crystal, case, method, remark, ¹⁷O NMR quadrupolar coupling parameter C_Q [MHz]
a-InGaZnO₄, "O atom (bonded to 1 In, 1 Ga and 1 Zn; to 2 In and 1 Zn without the defect; 3.65 Å from the defect) at an O vacancy (charge 0; the missing O was bonded to 2 In, 1 Ga and 1 Zn; nearest metals In at 2.0 Å, In at 2.1 Å, Ga at 2.4 Å, Zn at 2.4 Å and In at 3.2 Å)", HSE06 on r²SCAN geometries, "such values missed their lab check; a learned potential made the glass; the sign means little, as η is near 1", 5.46
amorphous In-Ga oxide (In:Ga = 3:1), "O atom (bonded to 3 In and 1 Ga; 3.22 Å from the defect) at an O vacancy (charge 0; the missing O was bonded to 3 In and 1 Ga; nearest metals Ga at 1.6 Å, In at 1.9 Å, In at 2.4 Å, In at 2.5 Å and In at 3.7 Å)", HSE06 on r²SCAN geometries, such values missed their lab check; a learned potential made the glass, -2.45